| Compound | Space group | System | Functional | Remark | Result |
|---|---|---|---|---|---|
| Cu4HfO4 | P-1 | - | DFT (r2SCAN) | - | net magnetic moment 0.00 μB/atom |
| ZrTi₂Ni₃As | P4/nmm | - | DFT (r2SCAN) | - | density 7.32 g/cm³; energy above competing phases 158 meV/atom; cohesive energy 5.14 eV/atom; states at Fermi level 0.76 per eV per atom |
| Mg₅SiP₂ | C2/c | - | r2SCAN+rVV10 | - | volume 21.6 Å³/atom |
| Cs₃SbTe₄ | I-43m | (110) slab | r2SCAN+rVV10 | may be polar | surface energy 0.34 J/m2 |
| Fe₃(PO₄)(OH)₆·3H₂O | C2/m | - | r2SCAN+U+rVV10 | - | magnetisation with spins free to turn 0.00 T; net moment per magnetic atom with spins free to turn 0.00 μB |
| CrAsS | Pmn2₁ | - | DFT (r2SCAN) | - | formation energy -0.59 eV/atom |
| Pt₄Si | Cmmm | - | DFT (r2SCAN) | - | volume 15.6 Å³/atom |
| LiCo₂Si | Fm-3m | (331) slab, spin-restricted | DFT (r2SCAN) | - | work function 3.78 eV |
| Fe₂GaCrO₆ | Cm | - | r2SCAN+U | - | largest atomic moment 3.96 μB; magnetisation 0.32 T; lead of parallel spins over the best other order -144.9 meV per magnetic atom |
| CoNi₃Be₄ | Cmmm | - | DFT (r2SCAN) | - | calculated band gap 0.00 eV |
| ZrI₂Br | C2/m | - | r2SCAN+D4 | - | net magnetic moment 0.00 μB/atom |
| monoclinic BaBiO3 | C2/m | - | hybrid DFT (HSE06) | - | calculated band gap 0.68 eV |